[transition-state theory on ωB97M-V//r²SCAN+rVV10] amorphous HfO2 with 6.7 OH per nm², trichloro(cyclopentadienyl)hafnium adsorbed on a full inhibitor layer of acetylacetone (enol) (bound by Hacac + OH* → C5H7O2* + H2O; 3.3 per nm²), less one molecule per cell,, 1.19 nm² cell (remark: not checked against measurements; one patch of a glass that a learned potential made; with estimated vibrations): log10 of the rate constant of molecular desorption in s⁻¹ (150 °C) = 12.1